Computed values

Al4 Ga1 P5 (space group I-4m2, No. 119), -0.5% equibiaxial strain in (001) by PBE → a-axis length 3.877 Å, c 27.62 Å, density 2.660 g/cc, mean distance to the closest neighbouring atom 2.379 Å, smallest first-neighbour distance of aluminum 2.376 Å, distance from Al to its farthest first-shell neighbor 2.380 Å
Ag1 O1 S1 Y1 (space group P3m1, No. 156) by PBEsol → E_form -1.5 eV per atom
Al3 Rh1 Ru2 (space group Pmmm, No. 47) by PET-OMat-S (machine-learned potential) → V/N 14 Å³/atom
S2 Se2 Ti1 W1, 2D sheet by PBEsol (remark: doubtful) → electron work function 5.9 eV
S1 Se1 Ti1 (space group P-3m1, No. 164) by PBEsol → electronic DOS in a window of about ±0.4 eV centered on the Fermi energy 0.413 states/eV per atom
Ge2PtS3Se3, sheet, +2% biaxial strain in its plane by PBE (remark: doubtful) → E_vac − E_VBM 5.7 eV
CuAu-ordered Ga2PAs (space group P-4m2), +1% biaxial strain in the (100) plane by LDA → V/N 21 Å³/atom
KCuTiN2 (space group P-4m2), +1% biaxial strain in the (001) plane by PBE0 → calculated E_gap 2.7 eV
Ir1 Ru1 (space group P-6m2, No. 187), -2% equibiaxial strain in (0001) by r2SCAN+rVV10 → electronic DOS in a window of about ±0.2 eV centered on the Fermi energy 0.857 states/eV per atom, average Fermi velocity 5.935 10⁵ m/s, elastic strain energy 29.13 meV atom⁻¹, average in-plane stress (tensile positive) -17.57 GPa
Al2 Co1 Ta1 (space group P4/mmm, No. 123) by WC (remark: doubtful) → magnetization M 0.1 μB/atom
Mo1 N3 W2 (space group P-6m2, No. 187), +1% equibiaxial strain in (0001) by PBEsol → strain along the (0001) plane normal -0.691 %
Bi3 Sb1 Te6, 2D sheet, strained +1.5% along both in-plane axes by PBE+D3(BJ) → electron effective mass 0.09 m0